HSE06 on r²SCAN geometries gives an O atom (bonded to 1 In and 2 Ga; 2.45 Å from the defect) at an O vacancy holding one H (charge -1; as H on metal; the missing O was bonded to 3 In and 1 Ga; nearest metals Ga at 1.5 Å, Zn at 1.9 Å, Ga at 2.2 Å, Zn at 3.2 Å and Ga at 3.3 Å) in InGaZnO₄ in the amorphous state (remark: such values missed their lab check; a learned potential made the glass; metals trap two of the electrons, and in HSE06 such forms are almost never as stable as charge +1) a ¹⁷O quadrupolar coupling constant C_Q of 6.52 MHz.